Calculated properties

r²SCAN+rVV10 gives the reaction Al-O + H2 → Al-H + H-O of one molecule with one Al-O bond in amorphous LaAlO3 (at one 1.76 Å bond picked as typical, with the attacked Al bonded to 4 O, and the leaving O to 2 Al and 1 La at angles of 113° and 125° to the bond, with the molecule beside it, before it reacts) (remark: a learned potential made the glass; other bonds change too) a distance from the attacked Al to the leaving O of 1.77 Å, a distance from the attacked Al to the molecule's attacking H of 2.68 Å, a distance from the molecule's attacking H to the transferred H of 0.76 Å and a distance from the leaving O to the transferred H of 2.55 Å.